Simulation summary

hcp Ru (11-21)[1-100] symmetric tilt grain boundary containing F (replacing the least crowded ruthenium atom, one solute atom for every 0.84 nm²) was studied in r2SCAN (remark: this method missed its lab check), where its E_seg relative to a substitutional site in bulk Ru (negative if bound) equals -1.08 eV.
Co at the Ru(0001)/TiN(111) coincidence interface with Ti-terminated TiN (solute occupying the most open Ru site, one per 1.01 nm², surface cells matched 16:13, rotated by 13.9°, TiN strained 0.3% and 0.3%) was studied in r2SCAN (remark: not checked against measurements; an idealized interface, with no sites tried inside the TiN), where its E_seg relative to a substitutional site in bulk Ru (negative if bound) equals -0.23 eV.